First-principles data

1. diamond cubic Si, interstitial Ca atom, charge +1, spin 1/2, about C3v symmetry, nucleus: Si with 4 Si at 2.35 to 2.36 Å, 8.07 Å from the atom with the most spin, mean of 6 alike: DD-PBE0 on HSE06 geometries (remark: probably depends on the cell's size) spin-up minus spin-down electron count in the atom's Voronoi cell 0.004 electrons